CaBe2AsP [C2/m] was studied in DFT-r2SCAN (remark: doubtful: it includes the strain energy of another functional's geometry), where its alloy formation enthalpy from the P3̄m1 parent compounds CaBe₂P₂ and CaBe₂As₂ equals 3.823 meV per atom.